DFT results

r2SCAN meta-GGA predicts that LaAuSiH (space group P3m1, trigonal) has a bulk resistivity at room temperature of 55.6 μΩ·cm.
DFT (PBEsol) predicts that Sc₂RhH₃ (space group Immm, orthorhombic) has a net spin moment of 0.00 μB/atom.
DFT (PBE) predicts that RbHf2AsS3 (space group Pm) has a calculated band gap of 0.33 eV.
r2SCAN meta-GGA gives CaDyAlO₄ (space group I4mm, tetragonal) a volume of 11.1 Å3/atom.
r2SCAN meta-GGA predicts that NaBaScH6 (space group F-43m) has a maximum phonon frequency ω_max at the Gamma point (no NAC) of 1423 cm^-1.
PBEsol, fully quasi-harmonic predicts that PrB₂C₂ (space group P4/mbm, tetragonal) has a PBEsol orientation-averaged coefficient of linear thermal expansion α at 300 K in the full quasiharmonic approximation of 5.7 ×10⁻⁶ K⁻¹.
HSE06 hybrid DFT gives LuScN₂ (space group P4/mmm, tetragonal) a net spin moment of 0.00 μB/atom.
r2SCAN meta-GGA gives Li₂IrH (space group Immm, orthorhombic) a density of 8.39 g/cm³, an E_coh per atom of 3.37 eV atom⁻¹ and a D(EF) of 0.303 per eV per atom.
phonons alone in PBEsol, with the spins held in order, at 300 K predicts that LuMnFe2Be2 (space group Cmmm) has an electron-phonon resistivity ρe-ph at T = 300 K of 36.91 μΩ·cm and an electron mean free path due to electron-phonon scattering at 300 K of 3.4 nm.
r2SCAN meta-GGA predicts that RaAu2 (space group I41/amd) has a density of 11.23 g/cm³, a formation energy ΔEcp relative to the most competing phases of 11 meV atom⁻¹, an E_coh per atom of 3.51 eV atom⁻¹ and a D(EF) of 0.35 per eV per atom.
r2SCAN with independent particles and HSE06's gap, at 589 nm gives Ba₃CaMoO₇ (space group P2/m, monoclinic) an optical birefringence at λ = 589 nm (provided ħω is below the direct bandgap) of 0.026 and a refractive index at 589 nm (for photon energies below the direct gap) of 2.18.
r2SCAN meta-GGA predicts that SrGaAl (space group Pnma, orthorhombic) has an enthalpy of formation of -0.44 eV atom⁻¹.
r2SCAN meta-GGA predicts that Ac₂AgGa₇ (space group P4̄m2, tetragonal) has a net spin moment of 0.00 μB/atom.
r2SCAN+rVV10 predicts that Tl2SeBr4Cl2 (space group I4/mmm) has a volume of 28.8 Å3/atom.
evGW0 gives KZnSb (space group P63/mmc) a calculated band gap of 1.49 eV.
phonons alone in PBEsol, at 300 K gives RuO₂ (ruthenium oxide) (space group P4₂/mnm, tetragonal) an electron mean free path at 300 K of 4.3 nm.
r2SCAN meta-GGA predicts that UIrGa5 (space group P4/mmm) has a net spin moment of 0.00 μB/atom.
r2SCAN meta-GGA gives AcBN₂ (space group Cmc2₁, orthorhombic) an enthalpy of formation of -1.45 eV atom⁻¹.
r2SCAN meta-GGA predicts that Y₂InSi₂ (space group P4/mbm, tetragonal) has a density of 5.32 g/cm³, a formation energy ΔEcp relative to the most competing phases of 7 meV atom⁻¹, an E_coh per atom of 4.74 eV atom⁻¹ and a D(EF) of 0.31 per eV per atom.
r2SCAN meta-GGA predicts that KBi₂VO₆ (space group P1, triclinic) (spin-unpolarized) has a calculated direct band gap of 2.35 eV.
r2SCAN+rVV10 predicts that KSbH₂ (space group C2, monoclinic) has a density of 2.83 g/cm³, a formation energy ΔEcp relative to the most competing phases of 119 meV atom⁻¹ and an E_coh per atom of 2.26 eV atom⁻¹.
r2SCAN meta-GGA predicts that InGaO₃ (space group Ibca, orthorhombic) has a static relative permittivity εs entering the polaron model of 13.4.
r2SCAN+rVV10 gives Tl₂Se₃Cl₂ (space group C2, monoclinic) a bulk modulus of 18 GPa.
r2SCAN meta-GGA gives KCaH₃ (space group Pnma, orthorhombic) a volume of 17.5 Å3/atom.